At the DFT (r2SCAN) level, trigonal Y₂Pt₁₂Si₇ (P3̄, trigonal) shows a permittivity at 633 nm (ε1) of -1.2 and a permittivity at 633 nm (ε2) of 17.

According to DFT (r2SCAN), orthorhombic La₂Rh₂Cu (Immm, orthorhombic) has a permittivity at 633 nm (ε1) of 5.4 and a permittivity at 633 nm (ε2) of 19.

At the DFT (r2SCAN) level, orthorhombic ScNb₅ (Cmmm, orthorhombic) shows a permittivity at 633 nm (ε1) of -9.3 and a permittivity at 633 nm (ε2) of 15.

At the DFT (r2SCAN) level, SrCa5Cd4 (P4/mmm) shows a permittivity at 633 nm (ε1) of -5.9 and a permittivity at 633 nm (ε2) of 6.4.

At the DFT (r2SCAN) level, tetragonal ZrNb₂Ru₃ (P4/mmm, tetragonal) shows a permittivity at 633 nm (ε1) of 12 and a permittivity at 633 nm (ε2) of 24.

At the DFT (r2SCAN) level, rhombohedral Sc₄Au₃Ge (R3̄m, rhombohedral) shows a permittivity at 633 nm (ε1) of 2.8 and a permittivity at 633 nm (ε2) of 9.8.

According to DFT (r2SCAN), V8Al4C3N (P-3m1) has a permittivity at 633 nm (ε1) of 8.8 and a permittivity at 633 nm (ε2) of 13.

At the DFT (r2SCAN) level, tetragonal Fe₄CoRh₃ (P4/mmm, tetragonal) shows a permittivity at 633 nm (ε1) of 5.3 and a permittivity at 633 nm (ε2) of 24.

At the DFT (r2SCAN) level, orthorhombic Ta₃W₂Mo₃ (Pmmm, orthorhombic) shows a permittivity at 633 nm (ε1) of -3.6 and a permittivity at 633 nm (ε2) of 20.

According to DFT (r2SCAN), tetragonal Ta₂Tc (I4/mmm, tetragonal) has a permittivity at 633 nm (ε1) of 15 and a permittivity at 633 nm (ε2) of 31.

At the DFT (r2SCAN) level, PdAu4Zn3 (I4/mmm) shows a permittivity at 633 nm (ε1) of -15 and a permittivity at 633 nm (ε2) of 11.

According to DFT (r2SCAN), cubic CuSc₂Se₄ (Fd3̄m, cubic) has a permittivity at 633 nm (ε1) of 5.9 and a permittivity at 633 nm (ε2) of 1.6.